the study of adsorption in BEEF-vdW (on RPBE's structures) run on TmRhZn (space group Pnma), (101) facet, slab: large finished: BEEF-vdW ensemble spread of the C* binding energy = 0.40 eV
the study of adsorption in BEEF-vdW (on RPBE's structures) run on TiRhZn (space group P-3m1), (0001) facet finished: BEEF-vdW ensemble spread of the C* binding energy = 0.21 eV, BEEF-vdW uncertainty in the adsorption energy of CH3 = 0.35 eV, standard deviation of E_ads(C) − E_ads(CH3) over the BEEF-vdW ensemble = 0.43 eV